3C-SiC [F-43m]
functional: DFT-PBEsol
energy relative to the R3m structure: -627.5 meV/atom